Calculated properties

When an O atom (bonded to 1 In and 2 Ga; 3.11 Å from the defect) (the lower in coupling of 2 such) at an O vacancy holding one H (charge -1; as H on metal; the missing O was bonded to 3 In and 1 Zn; nearest metals Zn at 1.6 Å, In at 1.9 Å, In at 2.4 Å, In at 2.4 Å and Ga at 3.5 Å) in amorphous InGaZnO4 is calculated with DFT-r2SCAN (remark: such values missed their lab check; a learned potential made the glass; metals trap two of the electrons, and in HSE06 such forms are almost never as stable as charge +1), the C_Q(¹⁷O) is 5.12 MHz and the EFG asymmetry parameter η is 0.40.
We ran DD-PBE0 on HSE06 geometries on an O-site vacancy (VO) in α-quartz SiO2 (charge +1, spin 1/2, about C1 symmetry, nucleus: O with 2 Si at 1.61 to 1.62 Å, 3.47 Å from the atom with the most spin) (remark: this charge is never the stable one) and found that its Fermi contact hyperfine coupling a_iso of ¹⁷O is -2.41 MHz, its ¹⁷O anisotropic HFCC A_aniso (A∥ = A_iso + 2A_aniso) is -0.33 MHz, its oxygen-17 quadrupole coupling constant (QCC) is -5.49 MHz and its ∫(ρ↑ − ρ↓) dV over the atom's Voronoi cell is 0.001 electrons.
We ran DFT-PBEsol on an As dopant on an O site (AsO) in cubic magnesium oxide (MgO) (space group Fm-3m) (charge -1) and found that its interatomic separation r(As-Mg) for the 6 Mg atoms closest to As is 2.28 angstrom and its radial force constant k_r between As and each of its 6 nearest Mg neighbours is 11.2 eV/Å².
When S adatom on bcc Mo(110), one per surface cell (112 Å² surface cell) is calculated with DFT-r2SCAN (remark: not checked against measurements), the k∥-conserving fraction of electron reflection is 0.82 and the interband share of electron reflection is 0.17.
When N2H4* → 2 NH2* on NH-precovered Ru(0001) (9.8 NH/nm²) (1.02 nm² cell) is calculated with rev-vdW-DF2 (remark: this method missed its lab check on clean surfaces' barriers; the barrier may be too high, as the path starts above the reactants' lowest state; the layer rearranges into a higher form than its reference, and a lower one may exist), the transition-state energy relative to that on the clean surface, both referenced to the gas phase is 1.21 eV.
We ran r2SCAN ΔSCF on r2SCAN+rVV10 geometries on a C atom (in C9H24HfN3; bonded to 3 H and C; one of 3 alike) of the adsorbed product of the step Hf(NEtMe)4 → Hf(NEtMe)3* + NEtMe* on clean wurtzite ZnO(10-10) (coverage 0.75 per nm²) (remark: its lab check passed, but had no case like this; the product may have lower forms) and found that its binding energy E_b of the carbon 1s level with respect to the vacuum level of the surface without adsorbates (calibrated to one measured line) is 290.09 eV.
We ran HSE06-D3(BJ)//r2SCAN+rVV10 on the reaction O-H* + HfCp2Cl2 → O-Hf(C5H5)2Cl* + HCl (HfCp2Cl2 = dichlorobis(cyclopentadienyl)hafnium) at a full inhibitor layer of acetylacetone (enol) (bound by Hacac + OH* → C5H7O2* + H2O; 3.3 per nm²) on amorphous HfO2 with 6.7×10¹⁴ OH/cm² (1.19 nm² cell) (remark: not checked against measurements; from a constrained structure, not a true saddle; one patch of a glass that a learned potential made) and found that its apparent activation energy relative to the separated reactants is 2.87 eV, its ΔE‡ (from the adsorbed state) is 3.68 eV and its change in transition-state energy on inhibition, inhibited minus uninhibited, most favourable site on each surface is 3.68 eV.
We ran ωB97X-D3(BJ) on the reactant complex (RC) for the ligand-exchange reaction WCl5 + SiH(CH3)3 → WHCl4 + SiCl(CH3)3 in the gas phase (doublet) and found that its scissile W–Cl bond distance is 2.30 angstrom, its Mayer bond index of the W-Cl bond that the reaction cleaves is 1.08, its scissile Si–H bond distance is 1.52 angstrom, its Mayer bond index of the Si-H bond that the reaction cleaves is 0.53, its r(W–H) for the bond made in the reaction is 1.90 angstrom and its MBO(W–H) for the bond formed during the reaction is 0.33.
We ran rev-vdW-DF2//r2SCAN+rVV10 on the reaction SiH4(g) → SiH3* + H* (dissociative adsorption) at two neighbouring rebonded atoms at a step's foot (bare Si and bare Si) on clean Si(001)-2×1 with rebonded SB steps (4.73 nm² cell) (remark: not checked against measurements; a structure isn't fully relaxed; its electronic state is in doubt; the steps were kept buckled, though a level form with spins is lower in some methods) and found that its overall reaction energy, from the separated reactants to the product is -2.14 eV.
We ran HSE06 + Boltzmann transport with a constant relaxation time on A15 Nb3Sb (r2SCAN structure) (remark: the same calculation in r2SCAN missed its lab check on Hall coefficients for a constant mean free path; the mean Hall coefficient's sign depends on the scattering that is assumed) and found that its low-field Hall coefficient R_0 at T = 295 K is -1.74 ×10⁻¹⁰ m³/C.
When the reaction Ir(cyclo[CCH2CH2CHCHCH2CH2CH])(Cp)* → Ir(Cp)* + cyclo[CCH2CH2CHCHCH2CH2CH]* on Ir(211) is calculated with harmonic transition-state theory on optB88-vdW//rev-vdW-DF2 (remark: the same calculation in rev-vdW-DF2 missed its lab check on barriers; the barrier may be far too high, as the path may not begin at the reactant's lowest pose), the log10 of the forward rate constant in s⁻¹ at 200 °C is 3.8, the log10 of the forward rate constant in s⁻¹ at 300 °C is 5.5, the log10 of the forward rate constant in s⁻¹ at 400 °C is 6.8 and the log10 of the reverse rate coefficient in s⁻¹ per surface site at 300 °C, for unit coverages of the reacting species is -1.2.
When an O atom (bonded to C, and to Ga of the surface; accepting an H bond from O) of intact adsorbed acetylacetone (enol) on pristine GaAs(110) (coverage 0.74 per nm²) is calculated with PBEsol ΔSCF on r2SCAN+rVV10 geometries (remark: its lab check passed, but had no case like this; less sure, as electrons probably drifted into a level that the hole pulls down), the binding energy E_b of the oxygen 1s level with respect to the vacuum level of the surface without adsorbates (calibrated to one measured line) is 537.54 eV.
We ran DFT-HSE06 on a Ru dopant on an Al site (RuAl) in sapphire (Al2O3) (in its lowest form at each charge) (remark: not checked against measurements) and found that its ΔE^f (q = -1, E_F = E_v, hydrostatic, ΔV/V_0 = -1.5%) is 193 meV, its ΔE^f (q = -1, E_F = E_v, hydrostatic, ΔV/V_0 = +1.5%) is -186 meV, its change in defect formation energy at -2% biaxial strain in the (001) plane for charge state -1, with the Fermi level at the VBM is 306 meV, its change in defect formation energy at +2% biaxial strain in the (001) plane for charge state -1, with the Fermi level at the VBM is -564 meV, its formation enthalpy change of the defect in charge state -1 with uniaxial loading along [100] to -1% strain, preferred orientation, Fermi energy at the valence-band edge is 55 meV and its formation enthalpy change of the defect in charge state -1 with uniaxial loading along [100] to +1% strain, preferred orientation, Fermi energy at the valence-band edge is -98 meV.
We ran LDA on PBEsol geometries on vacancies created by randomly removing Si atoms in orthorhombic zirconium silicide (ZrSi) (space group Cmcm) (6.2 per 100 lattice sites, or 12% of the Si sites) and found that its density of states at the Fermi level is 0.57 states/(eV atom).
When the gas-phase reaction WOCl → WCl + O is calculated with ωB97M-V//PBE0-D3(BJ) (remark: not checked against measurements), the enthalpy change for the reaction at 298 K is 712.8 kJ mol⁻¹.
We ran r2SCAN with semicore states on an In atom (bonded to 5 O at 2.09 to 2.26 Å) in a-In–Ga–Zn–O with cation ratio In:Ga:Zn = 10:1:1 (defect-free, quenched sample 2) (remark: such values missed their lab check, which had only other elements; a learned potential made the glass) and found that its ¹¹⁵In C_Q is 375 MHz.
When the gas-phase EI fragmentation CF3OCHF2 + e⁻ → [CF3OCF2]⁺ + H + 2e⁻ (parent molecule: difluoromethyl trifluoromethyl ether) is calculated with ωB97M-V//ωB97X-D3(BJ), the thermochemical threshold at 0 K is 12.47 eV.
When an As dopant on an O site (AsO) in β-Ga2O3 (on the 4i site with 3 Ga neighbours at a mean 1.87 Å) is calculated with r2SCAN with HSE06 band edges (remark: an unsure finite-size correction; the host's gap may be too narrow; this method missed its lab check), the transition level ε(5+/+) measured from the VBM is 2.08 eV and the transition level ε(5+/+) measured down from the CBM is 2.12 eV.
We ran ωB97M-V/SMD//B3LYP-D4 on the first transition state in the aqueous cleavage of the Al-O bond of [Al(OH)3-OSi(OH)3]⁻ (a cluster model of a silicate of Al) by HF with H3O⁺ (3 further explicit waters, etchant at 1 mol/L, its parts already together, a path on which the metal first binds the new group; at this point: Al-F forms) and found that its Wiberg bond index (WBI) for the Al-O bond to the departing group is 0.59, its IAO-derived charge of the aluminum center is 1.55 e, its IAO-derived partial atomic charge on the O being displaced is -1.07 e and its Wiberg bond index (WBI) for the incipient Al–F bond is 0.12.